First-principles data

With r²SCAN with HSE06 band edges, we obtain for Ca vacancy in Ca2PtSnO6 [P21/c] (remark: further charges may be stable) a PL FWHM (300 K, electron capture, initial charge -1) of 0.48 eV.